DFT results

CaHf2Zn9 in #166 by r2SCAN → magnetisation 0.087 T, spin polarisation at Fermi level -10 %
Eu2IrGa3 in #194 by r2SCAN → interband ε2 (3 eV) 13, interband ε2 (5 eV) 7.9